Calculated properties

SevenNet-0 (machine-learned potential) predicts that MnNi₂Al (space group Fm3̄m) (+3% strain along the [001] axis, no transverse cell relaxation) has an energy difference ΔE with respect to the unstrained lattice of 5.259 meV/atom and a uniaxial normal stress (compression negative) of 4.589 GPa.

WC predicts that CuInSe₂ (space group P4̄m2) (under biaxial strain of -2% in the (001) plane) has an energy difference ΔE with respect to the unstrained lattice of 4.260 meV/atom and an average in-plane stress (tensile positive) of -1.351 GPa.